the gas-phase dissociation Nb(O)Et3⁺ (rearranged) → NbEt3⁺ + O | ωB97M-V//ωB97X-D3(BJ) (remark: not checked against measurements) | energy change on dissociation at 0 K 5.30 eV
H-terminated Si(100)-(2×1) (one H per dimer atom), band of the C-C stretch of CH3 bonded to C (the highest in wavenumber of 3 such; 3 modes per cell) at the reacting site after the step Si-H* + Hf(NEt2)4 → Si-Hf(NEt2)3* + HNEt2, 1.2 nm² cell | r2SCAN+rVV10 (remark: the product may have lower forms) | harmonic vibrational frequency of the band's lowest mode 1044 cm^-1 | position of the band's highest-lying mode in the harmonic approximation 1062 cm^-1